DFT results

When the reaction W((CH3)3CN)* → W* + (CH3)3CN* on Si-terminated tetragonal WSi2(112) is calculated with RPBE//rev-vdW-DF2 (remark: this method puts whole depositions too far uphill), the reaction energy with each species adsorbed separately is 1.71 eV.
We ran LDA on ferroelectric Pca21-phase HfO₂ with uncompensated V_O (3.12% of O sites) (epitaxial (111) film, 0% in-plane biaxial strain, Hf₃₂O₆₂ supercell, single domain, 1 = long axis, 3 = direction of P with fluorite as reference) (remark: not checked against measurements) and found that its piezoelectric modulus e33 is -1.76 C/m2, its piezoelectric modulus e31 is -1.15 C/m2, its piezoelectric modulus e32 is -1.35 C/m2, its piezoelectric modulus e15 is -0.12 C/m2 and its piezoelectric modulus e24 is 0.73 C/m2.
When substitutional Hf on the C site (HfC) in 4H-carborundum (Wyckoff 2b site, 4-fold coordinated by Si, mean neighbour distance 1.88 Å) is calculated with r2SCAN with HSE06 band edges (remark: such peaks were too low in GaN), the emission peak energy for radiative hole capture in charge state +1 is 1.70 eV.
When one N2 molecule in amorphous Si2N2O (at one cell's bottleneck, in a ring of 6 Si, 5 N and 1 O atoms, centred 1.88 Å from the nearest atom of the undisturbed glass, closest contact N to O 2.18 Å) is calculated with r2SCAN on r2SCAN+rVV10 geometries (remark: not checked against measurements; a learned potential made the glass; for the intact gas, which may also react with the glass), the permeation energy barrier ΔE_perm (top of the easiest pathway through the glass, with the free gas as zero) is 3.53 eV and the activation energy for diffusion, from the most stable site to the top of the easiest path through the glass is 3.57 eV.